Relaxed structures from a DFT study of interstitial H near the interface of GeO2 on Ge(111)

They can include metastable forms and reference structures, such as a clean host or a free molecule. Learned potentials proposed many of the starting structures, and made any amorphous part.

A periodic cell (Ge119H5O64, charge -1), relaxed in r2SCAN:
188
Lattice="12.0419 0 0 -2.007 10.4286 0 0.332 0.7601 27.855" pbc="T T T"
Ge 4.197 0.233 0.795
Ge 6.168 3.684 0.793
Ge 4.087 7.219 0.827
Ge 11.898 0.306 0.942
Ge 2.089 3.593 0.936
Ge -0.037 7.144 0.955
Ge 8.113 0.221 1.148
Ge 10.054 3.752 1.137
Ge 8.155 7.29 1.156
Ge 0.009 9.562 1.432
Ge 2.074 6.008 1.548
Ge 6.082 6.038 1.578
Ge 4.147 2.531 1.66
Ge 0.04 2.577 1.802
Ge 8.06 2.561 1.842
Ge 4.065 9.46 1.778
Ge 10.071 6.045 1.956
Ge 8.069 9.536 2.019
Ge 2.069 6.031 4.047
Ge 0.059 9.548 4.011
Ge 4.12 2.554 4.135
Ge 6.087 6.031 4.084
Ge 0.076 2.577 4.236
Ge 4.084 9.508 4.217
Ge 8.075 2.589 4.274
Ge 10.091 6.045 4.356
Ge 8.1 9.531 4.406
Ge 4.068 4.888 4.924
Ge 2.034 8.348 4.923
Ge 2.092 1.399 4.969
Ge 6.08 1.397 5.038
Ge 0.097 4.898 5.017
Ge 6.063 8.315 5.041
Ge 10.095 1.452 5.08
Ge 8.039 4.91 5.07
Ge 10.146 8.39 5.074
Ge 2.09 1.412 7.448
Ge 4.065 4.896 7.392
Ge 2.056 8.36 7.41
Ge 6.096 1.422 7.477
Ge 10.096 1.458 7.508
Ge 0.084 4.897 7.452
Ge 8.054 4.918 7.515
Ge 6.071 8.343 7.49
Ge 10.125 8.39 7.534
Ge 4.093 0.247 8.25
Ge 8.098 0.246 8.279
Ge 12.098 0.296 8.303
Ge 2.074 3.741 8.265
Ge 6.034 3.746 8.284
Ge 10.09 3.785 8.282
Ge 0.079 7.193 8.298
Ge 4.046 7.189 8.272
Ge 8.08 7.231 8.35
Ge 6.022 3.743 10.73
Ge 2.071 3.761 10.728
Ge 10.068 3.798 10.724
Ge 0.083 7.198 10.742
Ge 4.075 7.206 10.74
Ge 2.131 10.694 10.693
Ge 6.105 10.695 10.726
Ge 12.098 0.319 10.754
Ge 8.067 7.234 10.829
Ge 0.089 9.553 11.386
Ge 8.049 2.604 11.464
Ge 0.031 2.664 11.545
Ge 4.021 2.559 11.571
Ge 6.033 6.028 11.638
Ge 2.085 6.066 11.63
Ge 10.098 6.096 11.608
Ge 4.12 9.515 11.56
Ge 8.097 9.569 11.639
Ge 0.117 9.527 13.773
Ge 7.931 2.582 13.874
Ge 4.065 2.46 14.025
Ge 0.022 2.699 14.004
Ge 4.194 9.679 14.009
Ge 6.022 5.972 14.131
Ge 2.09 6.123 14.123
Ge 10.067 6.089 14.074
Ge 8.123 9.583 14.134
Ge 1.932 1.35 14.655
Ge 9.984 1.569 14.665
Ge 10.216 8.442 14.73
Ge 2.151 8.543 14.693
Ge 8.082 4.842 14.765
Ge 6.125 8.318 14.847
Ge 3.959 4.722 14.934
Ge 0.05 5.024 14.909
Ge 6.055 1.495 15.039
H 8.203 4.733 16.281
O 1.445 1.095 16.376
O 9.723 2.031 16.385
O 2.056 9.011 16.441
O -1.285 8.597 16.454
O 6.53 8.103 16.599
O 3.822 4.24 16.667
H 4.19 10.607 16.752
O 3.993 7.115 17.261
Ge -1.158 10.135 17.271
Ge 0.327 5.431 17.35
O 4.698 10.256 17.514
O 6.258 5.514 17.763
Ge 5.659 7.17 17.788
Ge 2.528 7.96 17.753
O 9.231 10.438 17.788
Ge 10.256 1.445 17.921
O 1.261 6.794 17.948
O 6.602 2.745 17.984
O 1.255 4.063 18.005
Ge 2.977 3.875 18.137
O 10.795 5.696 18.085
Ge 7.147 1.17 18.544
O 3.297 2.208 18.586
O -0.038 10.008 18.609
O 11.182 2.69 18.721
Ge 6.872 4.263 18.811
O 8.845 1.146 18.894
O 8.591 4.345 19.078
O 8.561 7.153 19.168
Ge 9.601 5.751 19.329
O 2.786 8.716 19.278
O 5.848 7.811 19.408
Ge 2.506 0.968 19.545
O 3.568 4.892 19.457
O 6.367 0.811 20.054
Ge 7.395 7.888 20.242
Ge 11.813 2.532 20.34
O 7.859 9.552 20.349
O 6.149 4.225 20.412
Ge 3.17 10.014 20.36
O 1.134 1.472 20.478
O 1.677 10.846 20.697
O 0.333 4.065 20.924
Ge 4.5 4.555 20.887
O 10.158 5.822 20.971
O 10.486 1.894 21.289
Ge 7.988 10.687 21.654
O 3.823 3.231 21.816
Ge -0.456 5.329 21.849
O 0.706 6.669 21.778
O 7.254 7.062 21.791
O 3.808 9.218 21.75
O 4.564 5.958 21.927
O 6.472 10.685 22.512
O 9.342 10.047 22.578
O 0.387 9.425 22.707
Ge 5.931 6.578 22.827
Ge 0.929 7.8 23.074
H 11.214 4.897 23.244
O 2.057 1.746 23.43
Ge 3.907 8.871 23.428
H 6.582 11.032 23.409
Ge 3.351 2.921 23.458
O 2.536 7.83 23.744
O 5.338 7.932 23.76
O 6.456 5.349 24.002
Ge 0.082 10.535 24.027
O 2.728 4.391 24.192
Ge 9.185 9.789 24.275
O -0.14 7.285 24.366
O 4.678 2.341 24.463
O 8.685 8.142 24.481
O 4.031 10.253 24.505
O 7.991 10.902 24.9
O -1.317 10.154 24.979
Ge 4.824 0.798 25.309
O 1.309 10.35 25.264
O 9.819 3.092 25.75
Ge 6.189 5.443 25.74
Ge 2.927 4.987 25.819
O 9.263 5.809 25.819
Ge 0.372 6.639 25.888
O -0.164 4.979 25.984
Ge 8.477 7.347 26.003
O 2.093 6.494 26.108
O 4.524 5.531 26.197
Ge 10.068 1.463 26.334
O 6.792 6.992 26.297
Ge 10.262 4.574 26.583
O 6.836 4.244 26.862
O 5.204 1.082 26.973
O 2.456 3.843 27.049
O 11.625 1.373 27.128
O -0.222 7.724 27.098
O 8.675 0.916 27.23
H 4.409 8.152 27.166
O 8.905 8.43 27.291

A periodic cell (Ge119H5O64, charge -1), relaxed in r2SCAN:
188
Lattice="12.0419 0 0 -2.007 10.4286 0 0.332 0.7601 27.855" pbc="T T T"
Ge 4.221 0.204 0.81
Ge 6.199 3.7 0.819
Ge 2.104 3.634 0.94
Ge 4.117 7.237 0.858
Ge 11.927 0.319 0.975
Ge -0.008 7.167 0.963
Ge 10.102 3.773 1.128
Ge 8.144 0.251 1.169
Ge 8.184 7.296 1.196
Ge 0.032 9.569 1.476
Ge 4.165 2.532 1.625
Ge 2.098 6.034 1.584
Ge 6.106 6.048 1.611
Ge 0.073 2.594 1.823
Ge 4.102 9.474 1.811
Ge 8.103 2.588 1.858
Ge 10.111 6.052 1.976
Ge 8.092 9.548 2.043
Ge 0.08 9.542 4.046
Ge 4.134 2.54 4.117
Ge 2.089 6.032 4.08
Ge 6.111 6.025 4.111
Ge 4.111 9.504 4.246
Ge 0.097 2.576 4.255
Ge 8.105 2.591 4.294
Ge 10.125 6.035 4.384
Ge 8.12 9.525 4.43
Ge 4.088 4.87 4.93
Ge 2.109 1.397 4.985
Ge 6.098 1.397 5.045
Ge 2.058 8.347 4.957
Ge 10.122 1.446 5.102
Ge 0.129 4.886 5.064
Ge 8.064 4.906 5.098
Ge 6.084 8.305 5.068
Ge 10.167 8.381 5.097
Ge 4.084 4.866 7.399
Ge 2.072 8.341 7.444
Ge 2.092 1.396 7.464
Ge 6.106 1.4 7.49
Ge 10.125 1.437 7.528
Ge 0.121 4.874 7.507
Ge 8.07 4.902 7.546
Ge 6.089 8.319 7.513
Ge 10.142 8.366 7.554
Ge 4.088 0.238 8.261
Ge 8.12 0.227 8.276
Ge 12.114 0.261 8.346
Ge 2.119 3.708 8.322
Ge 6.044 3.716 8.305
Ge 10.109 3.766 8.297
Ge 0.094 7.177 8.334
Ge 4.063 7.154 8.29
Ge 8.099 7.216 8.38
Ge 10.098 3.774 10.731
Ge 2.097 10.663 10.703
Ge 6.149 10.65 10.715
Ge 2.127 3.718 10.801
Ge 6.029 3.707 10.756
Ge 4.078 7.14 10.756
Ge 0.09 7.163 10.779
Ge 10.08 10.681 10.807
Ge 8.083 7.232 10.856
Ge 8.069 2.566 11.426
Ge 4.114 9.49 11.431
Ge 0.061 2.617 11.522
Ge 0.087 9.504 11.477
Ge 6.067 5.995 11.646
Ge 10.097 6.065 11.635
Ge 4.077 2.486 11.7
Ge 2.08 6.028 11.69
Ge 8.08 9.533 11.769
Ge 8.126 2.585 13.826
Ge 4.11 9.52 13.837
Ge 0.049 9.424 13.88
Ge 0.038 2.649 13.951
Ge 6.058 5.856 14.122
Ge 10.086 6.079 14.101
Ge 4.039 2.374 14.228
Ge 2.065 6.074 14.196
Ge 7.848 9.42 14.292
Ge 1.867 1.255 14.711
Ge 6.241 1.325 14.725
Ge 10.08 1.44 14.659
Ge 8.126 4.803 14.775
Ge 10.062 8.437 14.768
Ge 2.117 8.501 14.788
Ge 3.974 4.688 14.95
Ge 0.015 4.914 14.922
Ge 5.574 8.024 15.098
H 4.229 7.353 15.623
O 6.874 0.796 16.325
O 9.902 2.147 16.316
H 8.196 4.651 16.291
O 1.178 1.071 16.369
O 10.557 8.578 16.514
O 2.328 9.064 16.506
O 3.827 4.38 16.715
O 6.244 8.24 16.794
O 1.124 6.841 17.3
Ge -1.342 10.113 17.32
Ge 0.233 5.33 17.362
O 6.265 5.587 17.799
Ge 2.381 7.903 17.824
Ge 10.171 1.523 17.904
O 3.839 6.954 17.887
O 9.101 10.477 17.944
Ge 6.994 1.237 17.991
Ge 5.552 7.182 18.002
O 6.258 2.819 18.146
Ge 3.003 3.88 18.148
O 1.292 4.197 18.211
O 3.167 2.145 18.288
O 10.938 5.821 18.387
O 8.614 1.226 18.645
O -0.136 9.996 18.588
O 11.094 2.767 18.733
Ge 6.836 4.31 18.831
O 8.578 4.338 18.85
O 4.142 10.421 18.859
O 8.607 7.159 19.315
Ge 2.475 0.995 19.412
Ge 9.555 5.686 19.4
O 2.222 8.511 19.457
O 3.66 4.673 19.567
O 5.849 7.733 19.631
Ge 3.055 9.904 20.107
Ge 11.811 2.58 20.32
O 1.173 1.566 20.409
Ge 7.425 7.907 20.36
O 7.768 9.608 20.365
O 3.796 0.612 20.489
O 6.308 4.357 20.505
O 0.316 4.066 21.03
Ge 4.631 4.526 20.984
O 9.936 5.486 21.085
O 10.481 1.905 21.242
O 3.983 9.619 21.546
O 0.404 6.764 21.67
Ge 7.96 10.73 21.671
Ge -0.573 5.298 21.905
O 4.584 5.99 21.929
O 7.321 7.133 21.939
O 4.103 3.188 21.975
O 0.296 9.558 22.576
O 9.301 10.054 22.583
O 6.46 10.811 22.551
Ge 5.915 6.646 22.858
Ge 0.817 7.913 22.898
Ge 3.881 9.016 23.175
O 2.512 7.929 23.285
O 2.1 1.837 23.439
H 11.233 4.95 23.352
H 8.612 0.697 23.455
Ge 3.424 2.972 23.552
O 5.257 8.053 23.652
Ge 0.065 10.603 23.967
O 6.373 5.415 24.057
O 2.798 4.478 24.193
O -0.114 7.48 24.324
Ge 9.179 9.831 24.288
O 3.969 10.326 24.344
O 8.723 8.177 24.522
O 4.631 2.399 24.697
O -1.323 10.261 24.947
O 7.987 10.935 24.934
O 1.302 10.3 25.171
Ge 4.806 0.756 25.311
O 9.936 3.142 25.746
Ge 2.932 5.092 25.82
Ge 6.176 5.496 25.799
Ge 0.417 6.788 25.818
O -0.139 5.131 25.901
O 9.233 5.819 25.852
O 2.15 6.65 25.941
Ge 8.487 7.376 26.035
O 4.525 5.547 26.324
O 6.789 7.056 26.312
Ge 10.112 1.512 26.356
Ge 10.336 4.644 26.567
O 6.859 4.288 26.886
O 5.223 0.841 26.988
O 2.35 3.983 27.034
O -0.165 7.805 27.091
O 8.701 1.008 27.25
O 11.662 1.367 27.156
H 4.433 8.167 27.199
O 8.938 8.436 27.332

A periodic cell (Ge119H5O64, charge +1), relaxed in r2SCAN:
188
Lattice="12.0419 0 0 -2.007 10.4286 0 0.332 0.7601 27.855" pbc="T T T"
Ge 4.209 0.218 0.798
Ge 6.186 3.696 0.821
Ge 2.09 3.63 0.944
Ge 4.103 7.235 0.863
Ge 11.912 0.315 0.985
Ge -0.021 7.164 0.973
Ge 10.091 3.766 1.135
Ge 8.13 0.247 1.179
Ge 8.171 7.291 1.2
Ge 0.021 9.57 1.468
Ge 4.152 2.536 1.631
Ge 2.086 6.033 1.586
Ge 6.093 6.046 1.61
Ge 0.062 2.59 1.831
Ge 4.084 9.477 1.804
Ge 8.09 2.585 1.859
Ge 10.098 6.046 1.979
Ge 8.078 9.542 2.047
Ge 0.07 9.544 4.045
Ge 4.124 2.546 4.122
Ge 2.078 6.033 4.085
Ge 6.098 6.027 4.112
Ge 4.093 9.512 4.244
Ge 0.087 2.574 4.265
Ge 8.091 2.594 4.293
Ge 10.113 6.034 4.387
Ge 8.107 9.524 4.434
Ge 4.077 4.875 4.934
Ge 2.105 1.398 4.987
Ge 6.086 1.404 5.048
Ge 2.046 8.35 4.957
Ge 10.105 1.445 5.098
Ge 0.117 4.886 5.063
Ge 8.051 4.906 5.095
Ge 6.067 8.309 5.063
Ge 10.155 8.38 5.094
Ge 4.074 4.872 7.405
Ge 2.064 8.348 7.447
Ge 2.101 1.4 7.467
Ge 6.096 1.416 7.496
Ge 10.105 1.439 7.526
Ge 0.112 4.874 7.505
Ge 8.059 4.901 7.543
Ge 6.072 8.324 7.511
Ge 10.132 8.366 7.553
Ge 4.098 0.24 8.279
Ge 8.098 0.23 8.282
Ge 12.109 0.272 8.307
Ge 2.11 3.712 8.324
Ge 6.033 3.735 8.321
Ge 10.099 3.766 8.292
Ge 0.087 7.177 8.328
Ge 4.052 7.159 8.292
Ge 8.082 7.213 8.365
Ge 10.092 3.771 10.726
Ge 2.115 10.676 10.731
Ge 6.103 10.665 10.729
Ge 2.122 3.723 10.804
Ge 6.015 3.727 10.784
Ge 4.064 7.142 10.764
Ge 0.087 7.162 10.771
Ge 8.067 7.203 10.844
Ge 10.105 10.716 10.756
Ge 8.057 2.583 11.435
Ge 0.085 9.515 11.427
Ge 0.056 2.629 11.531
Ge 4.105 9.463 11.511
Ge 10.093 6.062 11.619
Ge 8.101 9.542 11.619
Ge 4.068 2.504 11.723
Ge 2.072 6.029 11.697
Ge 6.037 6.02 11.701
Ge 8.056 2.611 13.834
Ge 0.097 9.499 13.819
Ge 0.055 2.659 13.967
Ge 4.128 9.459 13.957
Ge 10.059 6.037 14.078
Ge 8.163 9.579 14.109
Ge 6.01 5.924 14.228
Ge 2.025 6.058 14.202
Ge 4.056 2.422 14.259
Ge 10.044 1.553 14.672
Ge 1.888 1.289 14.761
Ge 6.22 1.302 14.767
Ge 8.084 4.822 14.829
Ge 6.158 8.318 14.761
Ge 10.207 8.379 14.758
Ge 2.064 8.467 14.795
Ge -0.016 4.915 14.959
Ge 3.924 4.731 15.059
O 6.872 0.738 16.348
H 8.24 4.65 16.336
O 1.214 1.039 16.416
O 9.825 2.131 16.356
O 10.62 8.524 16.517
O 1.961 8.997 16.528
O 3.771 4.383 16.805
O 6.518 8.277 16.759
H 7.369 8.651 17.053
O 4.076 7.378 17.232
Ge -1.351 10.074 17.322
Ge 0.234 5.243 17.408
O 1.5 6.459 17.512
O 8.976 10.322 17.717
O 6.267 5.617 17.755
Ge 2.45 7.864 17.768
Ge 10.12 1.421 17.908
Ge 6.959 1.253 17.999
O 6.327 2.881 18.024
Ge 5.616 7.204 17.968
O 1.168 3.923 18.143
Ge 2.909 3.854 18.217
O 10.931 5.867 18.358
O 3.233 2.155 18.506
O 8.572 1.114 18.657
O -0.257 9.999 18.68
O 11.077 2.588 18.76
Ge 6.837 4.334 18.823
O 4 10.522 18.849
O 8.575 4.39 18.898
O 8.502 7.191 19.233
Ge 9.546 5.77 19.396
O 2.468 8.339 19.434
Ge 2.43 0.965 19.521
O 3.552 4.857 19.518
O 5.82 7.859 19.548
Ge 3.065 9.838 20.134
Ge 11.761 2.55 20.374
O 6.186 4.363 20.439
Ge 7.394 7.946 20.374
O 7.775 9.636 20.391
O 1.15 1.576 20.52
O 1.699 10.825 20.561
O 0.198 4.124 20.912
Ge 4.514 4.588 20.948
O 9.921 5.691 21.082
O 10.433 1.92 21.321
O 4.035 9.59 21.542
O 0.445 6.763 21.692
Ge 7.938 10.732 21.746
O 3.944 3.233 21.884
Ge -0.599 5.347 21.892
O 4.549 6.038 21.905
O 7.261 7.105 21.893
O 0.238 9.546 22.611
O 9.288 10.045 22.617
O 6.423 10.777 22.594
Ge 5.877 6.641 22.876
Ge 0.81 7.921 22.935
Ge 3.889 9.035 23.197
H 11.188 4.926 23.315
O 2.51 7.966 23.291
O 2.061 1.839 23.438
Ge 3.377 2.984 23.518
H 6.556 11.051 23.515
O 5.259 8.06 23.671
O 6.344 5.399 24.044
Ge 0.044 10.611 23.991
O 2.778 4.487 24.184
O -0.127 7.452 24.338
Ge 9.179 9.813 24.329
O 3.981 10.352 24.348
O 8.727 8.154 24.527
O 4.64 2.411 24.597
O -1.329 10.261 24.987
O 7.97 10.908 24.955
O 1.309 10.324 25.166
Ge 4.804 0.796 25.292
O 9.922 3.125 25.747
Ge 2.916 5.083 25.821
Ge 6.162 5.479 25.798
Ge 0.402 6.767 25.838
O -0.15 5.111 25.91
O 9.219 5.796 25.858
O 2.137 6.641 25.948
Ge 8.478 7.354 26.043
O 4.512 5.537 26.315
O 6.776 7.041 26.299
Ge 10.093 1.501 26.369
Ge 10.324 4.623 26.573
O 6.842 4.275 26.889
O 5.204 0.932 26.97
O 2.344 3.972 27.039
O -0.18 7.793 27.104
O 11.643 1.364 27.171
H 4.419 8.163 27.203
O 8.682 1.001 27.262
O 8.922 8.422 27.335

A periodic cell (Ge119H5O64, charge +1), relaxed in r2SCAN:
188
Lattice="12.0419 0 0 -2.007 10.4286 0 0.332 0.7601 27.855" pbc="T T T"
Ge 4.221 0.209 0.784
Ge 6.201 3.694 0.819
Ge 2.1 3.635 0.942
Ge 4.118 7.231 0.864
Ge 11.93 0.311 0.988
Ge -0.004 7.168 0.975
Ge 10.111 3.767 1.132
Ge 8.15 0.249 1.176
Ge 8.185 7.287 1.202
Ge 0.037 9.57 1.48
Ge 4.164 2.531 1.617
Ge 2.1 6.033 1.593
Ge 6.106 6.041 1.614
Ge 0.077 2.587 1.833
Ge 4.101 9.477 1.795
Ge 8.108 2.586 1.859
Ge 10.114 6.046 1.977
Ge 8.093 9.539 2.049
Ge 4.135 2.537 4.115
Ge 2.091 6.028 4.089
Ge 6.111 6.02 4.116
Ge 0.083 9.541 4.055
Ge 4.106 9.507 4.238
Ge 0.1 2.57 4.269
Ge 8.108 2.589 4.296
Ge 10.129 6.031 4.386
Ge 8.12 9.519 4.437
Ge 4.09 4.865 4.934
Ge 2.116 1.396 4.994
Ge 6.1 1.398 5.045
Ge 2.061 8.344 4.958
Ge 10.121 1.439 5.107
Ge 0.13 4.883 5.067
Ge 8.067 4.902 5.096
Ge 6.079 8.303 5.063
Ge 10.168 8.375 5.101
Ge 4.084 4.86 7.407
Ge 2.076 8.338 7.448
Ge 2.109 1.395 7.476
Ge 6.109 1.405 7.495
Ge 10.124 1.43 7.538
Ge 0.122 4.872 7.511
Ge 8.074 4.894 7.545
Ge 6.084 8.315 7.513
Ge 10.145 8.359 7.562
Ge 4.106 0.229 8.276
Ge 12.126 0.26 8.331
Ge 2.115 3.71 8.333
Ge 6.049 3.723 8.316
Ge 10.114 3.76 8.298
Ge 4.063 7.148 8.292
Ge 0.1 7.173 8.342
Ge 6.106 10.649 8.283
Ge 8.094 7.205 8.372
Ge 10.106 3.766 10.734
Ge 6.123 10.649 10.73
Ge 2.123 10.658 10.724
Ge 2.121 3.721 10.816
Ge 6.031 3.717 10.775
Ge 4.076 7.128 10.763
Ge 0.1 7.157 10.791
Ge 10.118 10.692 10.787
Ge 8.075 7.195 10.85
Ge 8.073 2.569 11.428
Ge 0.059 2.61 11.546
Ge 0.11 9.502 11.475
Ge 4.115 9.453 11.495
Ge 10.102 6.058 11.632
Ge 4.075 2.493 11.688
Ge 2.085 6.03 11.723
Ge 6.048 6.001 11.698
Ge 8.109 9.526 11.653
Ge 8.09 2.609 13.828
Ge 4.187 9.44 13.926
Ge 0.119 9.484 13.884
Ge 0.044 2.636 13.986
Ge 10.062 6.042 14.094
Ge 8.126 9.525 14.145
Ge 4.046 2.429 14.205
Ge 6.019 5.927 14.21
Ge 2.04 6.083 14.246
Ge 6.21 1.31 14.669
Ge 10.042 1.498 14.694
Ge 1.895 1.291 14.771
Ge 8.086 4.816 14.825
Ge 10.201 8.386 14.793
Ge -0.016 4.899 14.948
Ge 6.139 8.281 14.898
Ge 2.142 8.516 14.853
Ge 3.945 4.722 15.036
O 6.77 0.765 16.324
H 8.247 4.624 16.33
O 1.248 1.061 16.447
O 9.755 2.027 16.397
O 10.63 8.551 16.544
O 2.293 9.06 16.627
O 3.779 4.207 16.749
O 6.301 8.312 16.703
O 1.162 6.689 17.34
Ge 0.167 5.227 17.395
O 3.946 6.97 17.399
Ge -1.292 10.084 17.359
O 6.315 5.588 17.713
Ge 5.616 7.186 17.847
Ge 2.427 7.736 17.786
H 3.405 10.185 17.841
Ge 7.069 1.35 17.903
O 9.117 10.391 17.942
Ge 10.17 1.417 17.963
O 6.287 2.863 18.142
Ge 2.94 3.846 18.215
O 1.212 4.051 18.206
O 10.903 5.804 18.41
O 3.229 2.152 18.547
O 8.578 1.094 18.692
O -0.112 9.965 18.651
O 3.886 10.488 18.653
O 11.05 2.68 18.78
O 8.558 4.338 18.945
Ge 6.825 4.371 18.853
O 8.522 7.151 19.284
Ge 9.528 5.719 19.449
Ge 2.433 0.953 19.539
O 3.575 4.853 19.511
O 5.786 7.789 19.474
O 2.45 8.278 19.451
Ge 3.018 9.753 20.158
Ge 7.334 7.92 20.319
Ge 11.748 2.541 20.392
O 7.676 9.618 20.386
O 1.099 1.498 20.492
O 6.185 4.411 20.472
O 1.748 10.842 20.566
O 0.246 4.06 21.017
Ge 4.507 4.608 20.96
O 9.925 5.585 21.129
O 10.401 1.879 21.285
O 4.136 9.637 21.453
O 0.433 6.749 21.678
Ge 7.902 10.696 21.736
O 3.94 3.238 21.88
Ge -0.582 5.317 21.934
O 4.507 6.046 21.936
O 7.222 7.108 21.864
O 0.198 9.553 22.551
O 9.261 10.018 22.598
O 6.409 10.783 22.624
Ge 5.865 6.648 22.87
Ge 0.805 7.941 22.887
O 2.526 8.049 23.113
Ge 3.928 9.087 23.14
O 2.053 1.841 23.399
H 11.232 4.948 23.375
H 8.58 0.642 23.536
Ge 3.359 2.996 23.51
O 5.255 8.085 23.652
Ge 0.032 10.61 23.944
O 6.334 5.412 24.041
O 2.753 4.494 24.176
O -0.088 7.502 24.323
Ge 9.172 9.805 24.314
O 3.976 10.414 24.27
O 8.735 8.145 24.527
O 4.605 2.429 24.611
O -1.331 10.268 24.953
O 7.979 10.909 24.952
O 1.317 10.3 25.091
Ge 4.789 0.801 25.264
O 9.974 3.129 25.739
Ge 2.913 5.093 25.812
Ge 6.164 5.478 25.797
Ge 0.426 6.804 25.824
O -0.139 5.152 25.888
O 9.217 5.786 25.861
O 2.162 6.669 25.896
Ge 8.482 7.347 26.044
O 4.513 5.521 26.312
O 6.777 7.042 26.293
Ge 10.122 1.504 26.366
Ge 10.35 4.634 26.567
O 5.193 0.884 26.942
O 6.849 4.273 26.883
O 2.321 3.999 27.032
O -0.145 7.824 27.097
O 11.67 1.343 27.167
H 4.431 8.148 27.203
O 8.705 1.019 27.258
O 8.933 8.413 27.334

A periodic cell (Ge119H5O64, charge +1), relaxed in r2SCAN:
188
Lattice="12.0419 0 0 -2.007 10.4286 0 0.332 0.7601 27.855" pbc="T T T"
Ge 4.213 0.213 0.805
Ge 6.2 3.685 0.823
Ge 2.105 3.62 0.938
Ge 4.117 7.224 0.857
Ge 11.925 0.303 0.979
Ge -0.004 7.155 0.974
Ge 10.102 3.756 1.134
Ge 8.145 0.238 1.173
Ge 8.187 7.282 1.195
Ge 0.031 9.56 1.473
Ge 4.164 2.529 1.635
Ge 2.101 6.021 1.583
Ge 6.109 6.037 1.603
Ge 0.075 2.58 1.822
Ge 4.096 9.468 1.794
Ge 8.105 2.574 1.861
Ge 10.112 6.037 1.975
Ge 8.091 9.532 2.043
Ge 0.082 9.534 4.045
Ge 4.138 2.536 4.122
Ge 2.092 6.021 4.082
Ge 6.114 6.018 4.106
Ge 4.108 9.501 4.234
Ge 0.101 2.566 4.257
Ge 8.107 2.583 4.294
Ge 10.127 6.026 4.382
Ge 8.121 9.516 4.43
Ge 4.094 4.865 4.928
Ge 2.061 8.339 4.949
Ge 2.116 1.39 4.983
Ge 6.101 1.392 5.043
Ge 10.123 1.437 5.098
Ge 0.128 4.877 5.06
Ge 8.067 4.898 5.09
Ge 6.083 8.301 5.056
Ge 10.168 8.371 5.092
Ge 4.092 4.86 7.396
Ge 2.079 8.335 7.437
Ge 2.111 1.39 7.463
Ge 6.113 1.403 7.49
Ge 10.127 1.432 7.528
Ge 0.119 4.866 7.504
Ge 8.075 4.894 7.538
Ge 6.091 8.316 7.505
Ge 10.145 8.358 7.551
Ge 4.109 0.228 8.264
Ge 12.127 0.26 8.32
Ge 2.121 3.707 8.308
Ge 6.053 3.721 8.311
Ge 10.108 3.757 8.302
Ge 4.07 7.147 8.275
Ge 0.101 7.171 8.324
Ge 6.112 10.652 8.275
Ge 8.097 7.205 8.365
Ge 10.094 3.764 10.742
Ge 4.091 7.127 10.742
Ge 2.127 10.663 10.711
Ge 6.136 10.658 10.72
Ge 2.129 3.718 10.782
Ge 6.037 3.718 10.771
Ge 0.097 7.157 10.77
Ge 8.081 7.199 10.843
Ge 10.117 10.7 10.774
Ge 0.11 9.504 11.446
Ge 0.068 2.624 11.522
Ge 8.061 2.563 11.462
Ge 4.127 9.455 11.459
Ge 10.105 6.062 11.627
Ge 8.114 9.53 11.65
Ge 4.079 2.499 11.676
Ge 2.092 6.029 11.672
Ge 6.057 6.002 11.693
Ge 8.092 2.594 13.875
Ge 4.233 9.447 13.886
Ge 0.104 9.497 13.854
Ge 0.075 2.658 13.954
Ge 10.075 6.051 14.088
Ge 8.14 9.539 14.142
Ge 4.067 2.426 14.188
Ge 6.045 5.926 14.207
Ge 2.064 6.034 14.185
Ge 6.198 1.29 14.72
Ge 10.087 1.519 14.673
Ge 2.153 8.466 14.672
Ge 1.916 1.308 14.753
Ge 8.107 4.818 14.839
Ge 10.204 8.394 14.798
Ge 0.003 4.921 14.945
Ge 6.165 8.274 14.904
Ge 3.974 4.718 15.029
O 9.881 2.129 16.346
H 8.268 4.662 16.345
O 6.447 0.632 16.406
O 1.261 1.091 16.418
O 10.64 8.594 16.537
O 2.328 9.13 16.582
H 3.066 9.792 16.632
O 3.724 4.277 16.742
O 6.325 8.311 16.704
O 1.159 6.883 17.289
Ge 0.204 5.373 17.373
O 3.943 7.082 17.406
Ge -1.296 10.132 17.354
O 6.273 5.587 17.684
Ge 10.152 1.475 17.927
Ge 5.63 7.201 17.863
Ge 2.452 7.822 17.893
O 9.113 10.447 17.911
Ge 6.916 1.224 17.994
O 6.318 2.86 18.009
Ge 2.929 3.902 18.231
O 1.219 4.225 18.243
O 10.887 5.9 18.336
O 3.17 2.204 18.549
O 8.557 1.103 18.553
O -0.09 10.002 18.618
O 11.04 2.713 18.782
Ge 6.83 4.337 18.78
O 8.567 4.375 18.861
O 4.007 10.476 18.899
O 8.523 7.181 19.271
Ge 9.529 5.746 19.397
O 3.615 4.894 19.507
O 5.789 7.753 19.502
O 2.397 8.362 19.527
Ge 2.434 0.972 19.557
Ge 3.059 9.855 20.209
Ge 7.341 7.927 20.328
Ge 11.723 2.534 20.394
O 6.216 4.356 20.416
O 7.649 9.632 20.371
O 1.055 1.468 20.477
O 1.724 10.894 20.609
Ge 4.558 4.598 20.944
O 0.249 4.035 21.042
O 9.938 5.575 21.068
O 10.367 1.886 21.283
O 4.043 9.585 21.595
O 0.443 6.722 21.699
Ge 7.878 10.699 21.729
O 3.956 3.239 21.858
Ge -0.597 5.303 21.923
O 4.57 6.022 21.935
O 7.255 7.125 21.881
O 0.251 9.511 22.585
O 9.246 10.012 22.577
O 6.395 10.771 22.63
Ge 5.907 6.636 22.887
Ge 0.816 7.888 22.933
Ge 3.898 9.003 23.244
O 2.516 7.935 23.293
O 2.083 1.816 23.377
H 11.156 4.945 23.356
Ge 3.389 2.971 23.488
H 6.564 11.052 23.543
O 5.267 8.029 23.712
O 6.394 5.393 24.047
Ge 0.051 10.595 23.952
O 2.779 4.46 24.177
O -0.117 7.441 24.345
Ge 9.17 9.799 24.292
O 3.985 10.311 24.401
O 8.731 8.139 24.52
O 4.65 2.389 24.564
O -1.335 10.263 24.933
O 7.977 10.895 24.946
O 1.299 10.317 25.146
Ge 4.793 0.788 25.293
O 9.947 3.112 25.744
Ge 2.934 5.062 25.81
Ge 6.188 5.465 25.797
Ge 0.423 6.755 25.841
O -0.129 5.099 25.925
O 9.242 5.788 25.852
O 2.157 6.621 25.942
Ge 8.496 7.345 26.039
O 4.532 5.516 26.296
O 6.798 7.024 26.314
Ge 10.114 1.485 26.36
Ge 10.338 4.612 26.572
O 6.862 4.26 26.893
O 5.179 0.948 26.969
O 2.368 3.955 27.035
O -0.151 7.791 27.102
O 11.664 1.338 27.161
H 4.431 8.147 27.196
O 8.701 0.993 27.257
O 8.945 8.411 27.331
